Computed values

When interstitial F at the coincidence interface of Al3Sc(111) with Si-terminated 3C-SiC(111) (one solute atom per 1.16 nm², matched at 4:13 surface cells, rotated by 13.9°, SiC strained by 4.1% and 4.1%) is calculated with DFT-r2SCAN (remark: not checked against measurements; an idealized interface, with no sites tried inside the SiC; the conductor would break within itself first), the free-surface segregation energy from an interstitial site in bulk Al3Sc (negative if bound) (solute on the Al3Sc fracture surface) is -2.57 eV.